Simulation summary

When aqueous-phase rupture of the Ge–Si linkage in Ge(SiH₃)(OH)₂-SiH₃, a cluster mimicking SiGe, by a pair of HF molecules (3 further explicit waters, etchant at 1 mol/L, its parts already together, an alternative to the lowest path found, associative path) is calculated with r2SCAN-D4/SMD//B3LYP-D4 (remark: this method missed its lab check; ωB97M-V's barriers for Ge and SiGe are far above those from measured etch rates), the free energy of activation ΔG_act (25 °C, max. rise from reactants or any prior minimum) is 142.2 kJ/mol.

When a free-standing (011) slab of polar orthorhombic (Pca21) ZrO₂ with 8 cation layers (polar axis c, with 1 × (F⁻ added on the positive face and O replaced by F on the negative face) per 38 Å² cell) is calculated with HSE06 on r2SCAN+rVV10 geometries (remark: not checked against measurements; the k-mesh can miss a band edge), the electron affinity E_vac − E_C (bulk E_C, surface with positive bound polarization charge) is 3.83 eV and the χ (bulk CBM, P⁻ surface) is 1.70 eV.

When tetrakis(dimethylamido)hafnium adsorbed on a full inhibitor layer of 3-hexyne (bound by hexyne → C6H9* + ½ H2; 3.4 per nm²) on clean Co(0001) (1.47 nm² cell) is calculated with transition-state theory on r2SCAN+rVV10 (remark: not checked against measurements; with estimated vibrations), the Arrhenius desorption activation energy of the intact molecule at 250 °C is 0.64 eV, the log10 of the frequency factor for molecular desorption in s⁻¹ at 250 °C is 19.1, the log10 of the molecular desorption rate constant in s⁻¹ at 150 °C is 11.4 and the log10 of the molecular desorption rate constant in s⁻¹ at 250 °C is 12.9.

We ran r2SCAN+rVV10//rev-vdW-DF2 on C₂H₄(ads) → CH₂CH(ads) + H(ads) on ε-TaN(101̄1) (N termination) (remark: not checked against measurements) and found that its reaction energy E_rxn, non-interacting separate adsorbates is -0.49 eV.

We ran RPA+rSE@PBEsol//r2SCAN+rVV10 on SiMe3Cl adsorbed on β-Si3N4(0001) with 6.0 F and 6.0 NH per nm² (coverage 0.67 per nm², intact) (remark: not checked against measurements) and found that its E_slab+ads − E_slab − E_ads,free is -0.42 eV.

We ran RPBE//r2SCAN+rVV10 on the etch step (*Si)3Si(NH2) + HCl(g) → (*Si)2SiCl(NH2) + *SiH (HCl breaking the Si-Si back bond) on H-Si(111) surface with each top Si atom singly terminated (1.15 nm² cell) (remark: r2SCAN+rVV10 missed its lab check on barriers; a lower path may exist) and found that its activation barrier relative to the adsorbed reactants is 1.92 eV, its transition-state energy relative to the separated reactants is 1.83 eV and its E_a,rev is 1.15 eV.

We ran PBE0-D3(BJ)//ωB97X-D3(BJ) on the dissociative attachment process e + BO₂ → O + BO⁻ in the gas phase (remark: not checked against measurements) and found that its thermochemical threshold E_th(0 K) is 3.25 eV.

When the gas-phase reaction Al(N(CH3)2)2Br → Al(N(CH3)2)2 + Br is calculated with rev-vdW-DF2//PBE0-D3(BJ) (remark: not checked against measurements), the enthalpy change for the reaction at 298 K is 417.4 kJ/mol.

We ran ωB97M-V//ωB97X-D3(BJ) on the gas-phase dissociative ionization e⁻ + SnF4(OH2) → SnF4⁺ + H2O + 2 e⁻ (remark: not checked against measurements) and found that its thermochemical threshold E_th(0 K) is 14.74 eV.

When a C atom (bonded to H, 2 C and Zr; one of 5 alike) of intact adsorbed ZrCp(NMe2)3 on Ru(0001) with a quarter monolayer of atomic oxygen adsorbed at hcp hollows in a (2×2) arrangement (coverage 0.99 per nm²) is calculated with RPBE ΔSCF on r2SCAN+rVV10 geometries (remark: its lab check passed, but had no case like this), the C 1s BE (vs. E_F, one-point calibration to experiment) is 284.59 eV.

We ran PBEsol on r2SCAN+rVV10 geometries on (111)-oriented polar orthorhombic Hf₀.₅Zr₀.₅O₂ (space group Pca2_1) between short-circuited (0001)-oriented ruthenium electrodes (6 cation planes thick, ordered alloy, hcp Ru strained to fit the film, abrupt single-domain model, polarization counted from cubic fluorite, with 1/4 O removed for each outermost cation at its top interface, polarized away from the top interface) (remark: not checked against measurements) and found that its out-of-plane electric field E_z inside the film (negative if antiparallel to P) is 2.3 MV/cm.

We ran BEEF-vdW + harmonic transition-state theory on rescaled rev-vdW-DF2 geometries and vibrations on hydrogen diffusion from below toward the Al(111) surface (2.0 H atoms/nm², from its most stable site 2.15 to 4.3 Å deep to that up to 2.15 Å deep, no tunneling) and found that its log₁₀[k(200 °C)/s⁻¹] is 9.7, its log₁₀[k(300 °C)/s⁻¹] is 10.3 and its log₁₀[k(400 °C)/s⁻¹] is 10.8.

When the gas-phase dissociative ionization e⁻ + HfF4(NMe3) → HfF4⁺ + NMe3 + 2 e⁻ is calculated with B2GP-PLYP-D3(BJ)//ωB97X-D3(BJ) (remark: not checked against measurements), the thermochemical threshold E_th(0 K) is 15.58 eV.

We ran transition-state theory on optB88-vdW//r2SCAN+rVV10 on the reaction O-H* + Si2H6 → O-SiH3* + SiH4 on amorphous Si₂N₂O (1.7 NH₂/nm², 3.4 OH/nm², 3.4 NH/nm²) (1.18 nm² cell, gas at 10 Pa) (remark: r2SCAN+rVV10 missed its lab check on sticking probabilities; its edge-sharing tetrahedra may be unusually reactive; one patch of a glass that a learned potential made; the slab has a lower form; with estimated vibrations) and found that its common logarithm of the net per-site reaction rate in s⁻¹ at 150 °C, competition from other reactions ignored is -13.2, its common logarithm of the net per-site reaction rate in s⁻¹ at 250 °C, competition from other reactions ignored is -10.7, its common logarithm of the net per-site reaction rate in s⁻¹ at 350 °C, competition from other reactions ignored is -8.9 and its common logarithm of the net per-site reaction rate in s⁻¹ at 450 °C, competition from other reactions ignored is -7.6.

We ran LAK on r2SCAN geometries on an In atom (bonded to 6 O at 2.09 to 2.60 Å) in non-crystalline InGaZnO₄ (defect-free, quenched sample 2) (remark: such values missed their lab check, which had only other elements; a learned potential made the glass) and found that its C_Q(¹¹⁵In) is 123 MHz.

We ran RPBE on an isolated W adatom on clean β-Mo₂N(001) (remark: the same calculation in r2SCAN+rVV10 missed its lab check on barriers; the adatom is metastable, as it's lower once it enters or rearranges the surface) and found that its minimum activation energy for surface diffusion by hopping is 1.004 eV.